Crystal  System  Method  Remark  q_Bader of the reacting Ru atom at the transition state [e]  q_Bader of the reacting Hf atom at the transition state [e]  q_Bader of the reacting Cl atom at the transition state [e]
bare Ru(0001)  reaction HfCp2Cl2 → Hf(C5H5)2Cl* + Cl* (HfCp2Cl2 = dichlorobis(cyclopentadienyl)hafnium) at a full inhibitor layer of acetic acid (bound by AcOH → C2H3O2* + ½ H2; 7.6 per nm²), less one molecule per cell,, 1.57 nm² cell  r2SCAN+rVV10  an unconfirmed saddle  0.07  2.15  -0.67